Calculated properties

Compound  Symmetry  Functional  Remark  ΔEf [eV per atom]
Rh₂Co  C2/m, no. 12  LDA  doubtful: it includes the strain energy of another functional's geometry  0.10
SnMgO₂  P2₁/m, no. 11  r2SCAN+D3(BJ)  doubtful: it includes the strain energy of another functional's geometry  -2.06
PbZnSSe  R3̄m, no. 166  SCAN+rVV10  doubtful: it includes the strain energy of another functional's geometry  -0.51
Zn₂CrS₄  I4̄2m, no. 121  r2SCAN+rVV10  -  -0.70